First-principles data

NiZnAs (nickel zinc arsenide) (P4/nmm, #129); HSE12s (remark: doubtful: it includes the strain energy of another functional's geometry); relative total energy (F-43m phase taken as zero) -11.55 meV atom⁻¹